First-principles data

Task: estimate the r2SCAN meta-GGA result for magnesium interstitial in amorphous Cu$_{50}$Zr$_{50}$ (largest interstitial voids as initial sites, relaxed, arithmetic mean over sites) (remark: a learned potential made the glass).
Answer: magnetic moment of Mg (at rest) 0 μB and distance from Mg to its nearest atom (at rest) 2.50 Å